First-principles data

Q: What does PBEsol give for Pca2₁ HfO2 with Sr on 6.25% and Mo on 6.25% of the cation sites (0 GPa, one Hf28Sr2Mo2O64 quasirandom supercell, spatially uniform +P to −P switching, tetragonal pathway) (remark: not checked against measurements)?
A: The energy barrier for polarization reversal is 26.0 meV per formula unit, the E_reversed − E_initial (dopants fixed in place) is -11.5 meV per formula unit and the spontaneous polarization Ps (half the switched charge along c) is 51.6 μC/cm2.

Q: What does LDA give for Ge-doped wurtzite ZnO with Ge on 2.08% of cation sites and charge-compensating vacancies on 2.08% of cation sites (stress-free, single Zn46GeO48 special quasirandom structure, lowest-barrier path found without constraints for polarization reversal in 48 formula units) (remark: not checked against measurements)?
A: The energy barrier for polarization reversal is 59.0 meV per formula unit.

Q: What does r2SCAN give for Pca2₁ HfO2 with Ba on 6.25% and W on 6.25% of the cation sites (no applied stress, one quasirandom Hf28Ba2W2O64 supercell, single-domain homogeneous reversal, Pbcm-mediated, O crossing from one side of the cation planes to the other) (remark: not checked against measurements)?
A: The energy barrier for polarization reversal is 139.7 meV per formula unit, the E_reversed − E_initial (dopants fixed in place) is -1.4 meV per formula unit and the spontaneous polarization Ps (half the switched charge along c) is 78.8 μC/cm2.

Task: estimate the r²SCAN+rVV10 result for Ca and Ti co-doped wurtzite AlN (16.7% and 16.7% of cation sites, respectively) ((0001) thin film, -2% epitaxial strain, one Al32Ca8Ti8N48 SQS supercell, lowest unconstrained path found for ferroelectric switching of 48 f.u.) (remark: not checked against measurements).
Answer: energy barrier for polarization reversal 62.3 meV per formula unit

Task: estimate the r²SCAN+rVV10 result for w-Zn0.67Mg0.33O:Sr with Sr at 16.7% of cation sites (stress-free, single Zn24Mg16Sr8O48 special quasirandom structure, lowest-barrier path found without constraints for polarization reversal in 48 formula units) (remark: not checked against measurements).
Answer: energy barrier for polarization reversal 32.6 meV per formula unit

Task: estimate the PBEsol result for wurtzite AlN with P on 8.33% of the anion sites (stress-free, Al48P4N44 cell, lowest unconstrained path found for polarization reversal in 48 formula units) (remark: not checked against measurements).
Answer: energy barrier for polarization reversal 83.8 meV per formula unit

Q: What does HSE06 on r²SCAN+rVV10 geometries give for polar orthorhombic (Pca21) HfO2 with Ba on 6.25% of the cation sites and compensating vacancies on 3.12% of the O sites ((111) film at -2% biaxial strain, one quasi-random Hf30Ba2O62 cell, lowest unconstrained path found for polarization reversal in 32 formula units) (remark: not checked against measurements; the path passes a structure below both polar states)?
A: The energy barrier for polarization reversal is 13.3 meV per formula unit.

Task: estimate the LDA result for Al,H-codoped polar orthorhombic ZrO2 (Pca2₁) with Al on 3.12% of cation sites and H on 1.56% of anion sites (stress-free, single Zr31AlO63H special quasirandom structure, lowest-barrier path found without constraints for polarization reversal in 32 formula units) (remark: not checked against measurements).
Answer: energy barrier for polarization reversal 31.4 meV per formula unit